Simulation summary

ordered Sn0.4Ge0.2Si0.4 (C2/m, #12), Al_Ge defect, sublattice concentration 1/6 / PBEsol / substitution energy 0.43 eV
Al2 Ga4 N3 P3 (R3, #146), C_N defect, sublattice concentration 1/6 / PBEsol / substitution energy 1.80 eV
Mo3 Ni1 (Pm-3n, #223), Pb_Mo defect, sublattice concentration 1/24 / mBEEF (remark: doubtful: it includes the strain energy of another functional's geometry) / substitution energy 1.98 eV
ordered NbWSe0.5Te3.5 (P3m1, #156), Sb_Te defect (site 6 of 7), sublattice concentration 1/21 / PET-OMAD-S (machine-learned potential) (remark: doubtful: it includes the strain energy of another functional's geometry) / substitution energy 1.06 eV
Al3 Cu1 Nb2 (R-3m, #166), Pb_Al defect, sublattice concentration 1/12 / LDA (remark: doubtful: it includes the strain energy of another functional's geometry) / substitution energy 2.52 eV
Ba2ZnBi2 (Cmc21), Te substituting for Bi (8-fold site), 1 in 12 / PET-MAD-S 1.6 (machine-learned potential) / substitution energy -1.64 eV
Hg3 S1 Se2 (Cm, #8), Cd_Hg defect (next to 1 S and 3 Se), sublattice concentration 1/18 / LDA (remark: doubtful: it includes the strain energy of another functional's geometry) / substitution energy -0.67 eV
zinc orthosilicate phase II, Sn_Zn defect, sublattice concentration 1/8 / SOGGA (remark: doubtful: it includes the strain energy of another functional's geometry) / substitution energy 1.61 eV
Ag1 Ba1 Mg1 (Pnma, #62), In_Mg defect, sublattice concentration 1/8 / WC (remark: doubtful: it includes the strain energy of another functional's geometry) / substitution energy -0.54 eV
Mg2 O7 Zn5 (C2/m, #12), In_Zn defect (site 1 of 3), sublattice concentration 1/15 / r2SCAN+D3(BJ)-ATM (remark: doubtful) / substitution energy 1.73 eV
ordered In0.5Ga0.5As (Pmm2, #25), S_As defect (next to 3 Ga and 1 In), sublattice concentration 1/12 / r2SCAN+SOC (remark: doubtful) / substitution energy 0.31 eV
R-phase BFO, Y_Bi defect, sublattice concentration 1/8 / PBEsol / substitution energy -5.75 eV
Ag3PS4 (Pmn21), Ir substituting for P, 1 in 4 / PBEsol / substitution energy 1.82 eV
N1 Sc2 Sn1 Ti1 (P4/mmm, #123), La_Sc defect, sublattice concentration 1/12 / HSE06 / substitution energy 1.26 eV
Cs2AgAuTe2 (P-6m2), Sr substituting for Cs, 1 in 8 / r2SCAN / substitution energy 0.27 eV
L11 PtCu (R-3m), Ag substituting for Pt, 1 in 16 / PBEsol / substitution energy 0.71 eV
Ge1 Ir2 La1 P1 (Cmme, #67), Si_Ge defect, sublattice concentration 1/6 / N12 (remark: doubtful: it includes the strain energy of another functional's geometry) / substitution energy -0.60 eV
cuprous mercuric iodide (P-42m, #111), Al_Hg defect, sublattice concentration 1/4 / PET-OMat-S (machine-learned potential) / substitution energy -0.28 eV
benitoite-type BaSi4O9, Rh_Si defect (4-fold site), sublattice concentration 1/8 / LDA (remark: doubtful: it includes the strain energy of another functional's geometry) / substitution energy 8.39 eV
MgCdZn2Se4 (Pmm2), In substituting for Mg, 1 in 4 / PBEsol / substitution energy 2.31 eV
Co3 Cu2 (Cm, #8), Au_Cu defect (next to 10 Co and 2 Cu), sublattice concentration 1/12 / r2SCAN / substitution energy 0.39 eV
wurtzite cadmium(II) sulfide, Zr_Cd defect, sublattice concentration 1/18 / PBEsol (remark: doubtful) / substitution energy 0.19 eV
Hf4 In2 N7 Sc1 (C2/m, #12), Pb_In defect, sublattice concentration 1/4 / PBEsol / substitution energy 1.53 eV
mitrofanovite Pt3Te4, Re_Pt defect (next to 3 Pt and 3 Te), sublattice concentration 1/12 / PET-MAD-S 1.6 (machine-learned potential) / substitution energy 2.50 eV
Cu1 F6 K2 Ni1 (I4/mmm, #139), Ba_K defect, sublattice concentration 1/6 / SCAN+rVV10 (remark: doubtful: it includes the strain energy of another functional's geometry) / substitution energy -3.32 eV
rhombohedral perovskite LaCuO3, Mo_Cu defect, sublattice concentration 1/8 / PBEsol (remark: doubtful) / substitution energy -5.80 eV
Ge3 Si1 Sn3 (Cm, #8), In_Sn defect (site 5 of 6), sublattice concentration 1/18 / r2SCAN+SOC (remark: doubtful: it includes the strain energy of another functional's geometry) / substitution energy -0.01 eV
scheelite-type yttrium vanadate, Li_V defect, sublattice concentration 1/8 / HSE06 / substitution energy 10.50 eV
ordered Ga0.75Al0.25As (P-4m2, #115), S_As defect (next to 2 Al and 2 Ga), sublattice concentration 1/16 / r2SCAN (remark: doubtful) / substitution energy 0.42 eV
Al4 Ta1 Ti1 (Cmcm, #63), Ag_Ti defect, sublattice concentration 1/6 / LAK (remark: doubtful: it includes the strain energy of another functional's geometry) / substitution energy 2.26 eV
Mo2 O7 Y2 (I4_1/amd, #141), C_O defect (next to 4 Y), sublattice concentration 1/28 / r2SCAN (remark: doubtful: it includes the strain energy of another functional's geometry) / substitution energy 8.86 eV
N3 Nb2 Ta1 (P-3m1, #164), P_N defect (site 4 of 4), sublattice concentration 1/24 / PBEsol / substitution energy 3.79 eV